DFT results

formula, space group, case, theory, DMFT bandgap E_g in the PM phase [eV], mass renormalisation factor within DMFT, Sommerfeld coefficient γ per formula unit from DMFT [mJ/(mol K²)], largest PM-state long-lived site magnetic moment along one axis calculated with DMFT [μB], largest instantaneous local magnetic moment along one axis from DMFT [μB]
molybdenum manganese aluminum germanide MoMnAl₂Ge₂, "C2, #5", "double counting: fixed, bands: pbesol, kelvin: 600", "PBEsol+DMFT at 600 K with a fixed double counting, paramagnetic", 0.0, 2.33, 39.5, 1.35, 2.34